Computed values

Q: What does r2SCAN give for Mn-substituted InAs (F-43m, 3.12% Mn occupancy on the In site, 5.6×10²⁰ cm⁻³) (ordered neutral dopants, r2SCAN+rVV10 lattice parameters of the pristine host, spin-orbit coupling neglected) (remark: not checked against measurements)?
A: The ε̄_d(min) − E_V of the Mn d level in the conduction band, minority spin is 1.98 eV, the minority-spin Mn d resonant band minimum in the conduction band relative to the VBM is 1.73 eV, the upper edge of the minority-spin Mn d resonance in the conduction band relative to the VBM is 2.38 eV, the minority-spin Mn d-level occupancy in the CB is 0.0 % and the on-site Mn contribution to the minority-channel Mn d state in the conduction band is 45 %.

Task: estimate the LAK on r2SCAN geometries result for Mn-substituted InP (F-43m, 3.12% Mn occupancy on the In site, 6.1×10²⁰ cm⁻³) (dopants neutral and periodically arranged, cell fixed at undoped r2SCAN+rVV10, Wyckoff site symmetry -43m, no SOC) (remark: not checked against measurements).
Answer: ε̄_d(min) − E_V of the Mn d level in the conduction band, minority spin 2.35 eV, minority-spin Mn d resonant band minimum in the conduction band relative to the VBM 2.17 eV, upper edge of the minority-spin Mn d resonance in the conduction band relative to the VBM 2.54 eV, minority-spin Mn d-level occupancy in the CB 0.0 % and on-site Mn contribution to the minority-channel Mn d state in the conduction band 57 %